DFT results

Within r2SCAN, ordered In$_{0.25}$Al$_{0.75}$As$_{0.25}$Sb$_{0.75}$ [R3m, No. 160] (at the lattice parameters of InAl$_3$PSb$_3$) (remark: without LO-TO splitting) is found to have a highest phonon wavenumber at q = 0 (without LO–TO splitting) of 367 cm-1.
TaNb$_2$Ru$_3$Ni$_3$Cu$_3$ [P$\bar{1}$, No. 2] was studied in HSE06, where its DOS near E$_F$ (about ±0.4 eV) equals 0.232 states/eV per atom and its energy relative to the composition-weighted average of NbRuNiCu and TaRuNiCu in their Pmmm forms equals 0.059 meV per atom.
Within HSE12s, A15 Ta$_3$Sn (-3.6% equibiaxial strain in (001), other strain components zero) is found to have a calculated E$_g$ of 0.00 eV. In the lab, unstrained Ta3Sn (A15, Pm-3n) shows a band gap of 0 eV (a metal, no gap).
BaSrCdAs$_2$ [Cmc2$_1$, No. 36] (biaxial ε$_∥$ = -2%, (001) plane) was studied in r2SCAN, where its strain energy per atom equals 7.001 meV per atom and its mean in-plane stress (negative in compression) equals -1.865 GPa.